First-principles data

When an In atom (neighbours O at 2.10, 2.16, 2.21 and 2.24 Å; H at 2.16 Å; nearest metal Zn at 2.79 Å; 1.94 Å from the defect) with the most spin in its sphere at an O vacancy holding one H (charge 0; as H on metal; the missing O was bonded to 3 In and 1 Zn; nearest metals Zn at 1.8 Å, In at 1.9 Å, In at 2.3 Å, In at 2.3 Å and Ga at 3.5 Å) in amorphous InGaZnO4 (a-InGaZnO4) is calculated with HSE06 on r2SCAN geometries (remark: not checked against measurements; a learned potential made the glass; it may ionize in a larger cell; this method's Ga and In couplings were 30 to 70% too small in two measured radicals; the isotropic part lacks core polarization; this form is never the stable one in HSE06), the isotropic ¹¹⁵In hyperfine coupling is 4511 MHz, the principal ¹¹⁵In hyperfine value (smallest in size) is 4431 MHz, the principal ¹¹⁵In hyperfine value (middle in size) is 4433 MHz and the principal ¹¹⁵In hyperfine value (largest in size) is 4669 MHz.